Within DFT (r2SCAN), CaMgZn (P-62m) is found to have an average atomic basin volume of calcium from Bader analysis of 16.0 Å3, an average atomic basin volume of magnesium from Bader analysis of 13.4 Å3 and an average atomic basin volume of zinc from Bader analysis of 43.9 Å3.

Within r²SCAN+U, BeCr2O4 (Pnma) is found to have a main component V_zz of the EFG tensor at Be of -0.186 ×10²¹ V/m², a (V_xx − V_yy)/V_zz at the Be site of 0.60, an unsigned quadrupole coupling constant (QCC) of Be of 0.239 MHz and a position of the highest-frequency peak in the beryllium NQR spectrum of 0.126 MHz.

Within hybrid DFT (HSE06), Tl3Cu2CdF9 (P-3m1) is found to have a calculated direct gap E_g^dir of 3.25 eV.

MgFe₆Ge₄ (R3̄m, No. 166) was studied in DFT (r2SCAN), where its highest spin moment in any atom-centred sphere equals 2.66 Bohr magnetons and its energy of the lowest competing magnetic order relative to the lowest altermagnetic order equals -299 meV per magnetic atom.

C13H17BrClNO2 (P21) was studied in r²SCAN+rVV10, where its main component V_zz of the EFG tensor at N equals -8.11 ×10²¹ V/m², its (V_xx − V_yy)/V_zz at the N site equals 0.07, its unsigned quadrupole coupling constant (QCC) of N equals 4.01 MHz, its position of the highest-frequency peak in the nitrogen NQR spectrum equals 3.08 MHz, its main component V_zz of the EFG tensor at Br equals 69.5 ×10²¹ V/m² and its (V_xx − V_yy)/V_zz at the Br site equals 0.02.

Within DFT (r2SCAN), Zr₂Cu₂P₃ (C2/m, No. 12) is found to have an average atomic basin volume of zirconium from Bader analysis of 13.5 Å3, an average atomic basin volume of copper from Bader analysis of 12.0 Å3 and an average atomic basin volume of phosphorus from Bader analysis of 20.1 Å3.

Within r²SCAN+rVV10, RaCmCl₅ (C2/c, No. 15) is found to have a net magnetic moment of 7 μB per formula unit and a saturation magnetisation μ_0M_s of 0.43 T.

Within DFT (r2SCAN), Ra2PuN3 (Cmcm) is found to have a main component V_zz of the EFG tensor at Ra of 25.6 ×10²¹ V/m² and a (V_xx − V_yy)/V_zz at the Ra site of 0.97.

Within DFT (r2SCAN), Zr₃NiAl₂C (Fd3̄m, No. 227) is found to have a reflectivity at 450 nm of 44 %, a reflectivity at 550 nm of 51 %, a reflectivity at 633 nm of 56 % and a reflectivity at 650 nm of 57 %.

Within DFT (r2SCAN), CoPtGa₂ (P4/mmm, No. 123) is found to have a gallium 4p occupation number per atom of 2.3 and a band center ε_4p − E_F of occupied Ga states of -4.98 eV.

La₂Zn₇Ga (P4̄m2, No. 115) was studied in DFT (r2SCAN), where its reflectivity at 450 nm equals 57 %, its reflectivity at 550 nm equals 55 %, its reflectivity at 633 nm equals 56 % and its reflectivity at 650 nm equals 57 %.

W₂MoTe₆ (P6̄m2, No. 187) was studied in r²SCAN+rVV10 shifted to the HSE06 gap, where its calculated absorption threshold measured from the band-gap energy equals 0.17 eV, its direct absorption edge (α = 10 μm⁻¹) equals 1.56 eV, its direct contribution to the absorption coefficient at 589 nm equals 26 per μm and its ideal solar cell efficiency for a 0.5 μm thick absorber with direct absorption only equals 29.4 %.

Within hybrid DFT (HSE06), CdNiF4 (Cmmm) is found to have a calculated band gap E_g of 4.80 eV.

Within r²SCAN+rVV10, Ba₂GaGeAs (P2₁/m, No. 11) is found to have a Ba 5d partial density of states at the Fermi level per eV per Ba atom of 0.028, a Ga 4s partial density of states at the Fermi level per eV per Ga atom of 0.00, a Ga 4p partial density of states at the Fermi level per eV per Ga atom of 0.037, a Ge 4s partial density of states at the Fermi level per eV per Ge atom of 0.00, a Ge 4p partial density of states at the Fermi level per eV per Ge atom of 0.011 and an As 4s partial density of states at the Fermi level per eV per As atom of 0.00.

Tm₂Cu₂In (P4/mbm, No. 127) was studied in DFT (r2SCAN), where its reflectivity at 450 nm equals 47 %, its reflectivity at 550 nm equals 51 %, its reflectivity at 633 nm equals 59 % and its reflectivity at 650 nm equals 60 %.

Within DFT (r2SCAN), ErCo₉Si₂ (I4₁/amd, No. 141) is found to have a mean atoms-in-molecules (AIM) charge on Er of 1.69 e, a mean atoms-in-molecules (AIM) charge on Co of -0.22 e and a mean atoms-in-molecules (AIM) charge on Si of 0.15 e.

Within r²SCAN+rVV10, NaSr₂SbO (P4/mmm, No. 123) is found to have an electron effective mass in the ab plane of 0.33 m_0 and a c-axis electron effective mass of 0.12 m_0.

Within r²SCAN shifted to the HSE06 gap, LiBaNpN3 (Cmcm) is found to have a refractive index n_a at 589 nm of 3.23, a b-axis refractive index at 589 nm of 2.64 and a refractive index n in the crystallographic c direction at λ = 589 nm of 2.98.

In experiments on C (diamond, Fd-3m), the band gap is 5.3 eV (298 K). carbon (P6₃/mmc, No. 194) was studied in hybrid DFT (HSE06), where its calculated band gap E_g equals 0.00 eV.

scandium oxysulfide (P3̄m1, No. 164) was studied in DFT (r2SCAN), where its hole effective mass m_h* in the (001) plane equals 0.58 m_0 and its hole eff. mass (c direction) equals 7.4 m_0.

Within r²SCAN+U, CrHfSnO₆ (P3̄1c, No. 163) is found to have an unsigned quadrupole coupling constant (QCC) of Hf of 1324 MHz, a position of the highest-frequency peak in the hafnium NQR spectrum of 284 MHz, a main component V_zz of the EFG tensor at Sn of 0.041 ×10²¹ V/m², a (V_xx − V_yy)/V_zz at the Sn site of 0.00, a main component V_zz of the EFG tensor at O of 7.79 ×10²¹ V/m² and a (V_xx − V_yy)/V_zz at the O site of 0.43.

LaMg₂GaN (Cmcm, No. 63) was studied in DFT (r2SCAN), where its σ_abs/V for a small spherical nanoparticle in water at λ = 400–700 nm equals 18 μm²/μm³ and its σ_abs/V for a small spherical nanoparticle in water at λ = 700–1350 nm equals 5.8 μm²/μm³.

La₅Y₃ (P4/mmm, No. 123) was studied in DFT (r2SCAN), where its magnetic moment equals 0.00 μB/atom.

Within DFT (r2SCAN), La₂NCl₂F (Ibam, No. 72) is found to have an electron effective mass of 0.73 m_0.

Sc2ZrRh (P4/mmm) was studied in DFT (r2SCAN), where its single-crystal elastic constant C11 equals 132 GPa, its single-crystal elastic constant C12 equals 94.2 GPa, its single-crystal elastic constant C13 equals 73.8 GPa, its single-crystal elastic constant C33 equals 123 GPa, its single-crystal elastic constant C44 equals 48.2 GPa and its single-crystal elastic constant C66 equals 38.4 GPa.

Zr4NiC3 (P63/mmc) was studied in DFT (r2SCAN), where its average volume per atom equals 14.2 Å³ per atom.

Heusler LiNi₂Ge (Fm3̄m, No. 225) was studied in DFT (r2SCAN), where its single-crystal elastic constant C11 equals 160 GPa, its single-crystal elastic constant C12 equals 142 GPa and its single-crystal elastic constant C44 equals 111 GPa.

Within DFT (r2SCAN), Al3BC (P63/mmc) is found to have an electron DOS effective mass of 0.67 m_0, an effective density of states for electrons at T = 300 K of 1.4e+19 per cm³, a spacing of the two lowest CBs of 0.28 eV, a m_h* of 0.57 m_0, a density of states effective mass of holes of 1.3 m_0 and a 300 K effective density of valence-band states N_V of 3.8e+19 per cm³.

Within hybrid DFT (HSE06), Ac2FeCrO6 (P4/mmm) is found to have a max. abs. magnetic moment per Fe atom (within atomic spheres) of 3.97 Bohr magnetons and a max. abs. magnetic moment per Cr atom (within atomic spheres) of 2.39 Bohr magnetons.

ScPSe3 (R-3) was studied in r²SCAN+rVV10, where its reflectivity at 450 nm equals 33 %, its reflectivity at 550 nm equals 23 %, its reflectivity at 633 nm equals 18 % and its reflectivity at 650 nm equals 17 %.

Within DFT (r2SCAN), LaMgFeAl₂ (P4/mmm, No. 123) is found to have a shear modulus G of 47.8 GPa, a Young's modulus of 115 GPa, a Poisson's coefficient ν of 0.20, a crystallographic density D_x of 4.33 g/cm3, a hydrostatic bulk modulus of 62.9 GPa and a universal elastic anisotropy (A_U) of 1.6.

Within DFT (r2SCAN), ScZn₂ (P6₃/mmc, No. 194) is found to have a mean atoms-in-molecules (AIM) charge on Sc of 1.45 e and a mean atoms-in-molecules (AIM) charge on Zn of -0.72 e.